Calculated properties

PBEsol on HSE06 geometries run on HfSiO4 on Si(001), Si dangling bond (backed by three Si) (charge 0; spin moment 1 μB; 0.6 Å into the Si from the interface; nearest its centre are Si at 0.0 Å, Si at 2.3 Å and Si at 2.3 Å) in a stack (remark: atoms' shifts narrowly missed their lab check; one small model of the interface) finished: initial-state O 1s binding-energy shift caused by the defect (one atom 4.1 Å from the defect's centre) = 0.01 eV, initial-state O 1s binding-energy shift caused by the defect (one atom 4.3 Å from the defect's centre) = 0.01 eV
PBEsol on HSE06 geometries run on o-HfO2(100) on a-SiO2, interstitial O (charge -2; 4.1 Å into the amorphous SiO2 from the interface; nearest its centre are O at 0.0 Å, Si at 1.6 Å and Si at 1.7 Å) in a stack (remark: atoms' shifts narrowly missed their lab check; one small model of the interface; atoms move off their sites) finished: initial-state O 1s binding-energy shift caused by the defect (one atom 2.8 Å from the defect's centre, the 3rd highest in value of 3 sorts there) = -2.01 eV, initial-state O 1s binding-energy shift caused by the defect (one atom 2.8 Å from the defect's centre, the 2nd highest in value of 3 sorts there) = -1.52 eV, initial-state O 1s binding-energy shift caused by the defect (one atom 2.8 Å from the defect's centre, the highest in value of 3 sorts there) = -0.58 eV, initial-state Si 2p binding-energy shift caused by the defect (one atom 3.2 Å from the defect's centre) = -1.52 eV, initial-state O 1s binding-energy shift caused by the defect (one atom 3.5 Å from the defect's centre) = -0.51 eV, initial-state Si 2p binding-energy shift caused by the defect (one atom 3.7 Å from the defect's centre) = -0.98 eV
PBEsol on HSE06 geometries run on SiO2 on Si(001), Si dangling bond (backed by three O) with As in place of the Si (charge 0; 3.0 Å into the amorphous SiO2 from the interface; nearest its centre are As at 0.0 Å, O at 1.8 Å and O at 1.8 Å) in a stack (remark: atoms' shifts narrowly missed their lab check; one small model of the interface) finished: initial-state O 1s binding-energy shift caused by the defect (one atom 3.6 Å from the defect's centre) = 0.03 eV, initial-state O 1s binding-energy shift caused by the defect (one atom 3.7 Å from the defect's centre, the lower in value of 2 sorts there) = -0.03 eV, initial-state O 1s binding-energy shift caused by the defect (mean over 2 atoms 3.7 Å from the defect's centre, the higher in value of 2 sorts there) = 0.03 eV, initial-state O 1s binding-energy shift caused by the defect (one atom 3.8 Å from the defect's centre) = 0.02 eV, initial-state Si 2p binding-energy shift caused by the defect (one atom 3.9 Å from the defect's centre) = 0.01 eV, initial-state O 1s binding-energy shift caused by the defect (mean over 2 atoms 4.0 Å from the defect's centre) = -0.03 eV
PBEsol on HSE06 geometries run on 4H-SiC with SiO2 films on its polar faces (model 4), regular C-C bond with added H (charge 0; spin moment 1 μB; 1.0 Å into the 4H-SiC from the interface at the Si face (0001) of 4H-SiC; nearest its centre are C at 0.7 Å, C at 1.2 Å and H at 1.3 Å) in a stack (remark: atoms' shifts narrowly missed their lab check; one small model of the interface; the passivant doesn't stay bonded at the defect; the named bond stays whole, and another breaks) finished: initial-state O 1s binding-energy shift caused by the defect (one atom 4.0 Å from the defect's centre) = 0.00 eV